PBEsol predicts that the band of the C-O stretch of O bonded to C and Hf (mixed with the Si-O stretch of O bonded to Hf and Si; the lower in wavenumber of 2 such; one mode per cell) at the reacting site after the step O-HfCl3* + iPrOH → O-HfCl2(OiPr)* + HCl (earlier: HfCl4 binds at O-H and loses Cl as HCl) on SiO2(101) (α-cristobalite, 4.9 single silanols/nm²) (1.6 nm² per periodic cell) (remark: such values missed their lab check in r2SCAN+rVV10; another conformer than in r2SCAN+rVV10; the product may have lower forms) has a harmonic frequency ω of 1012 1/cm.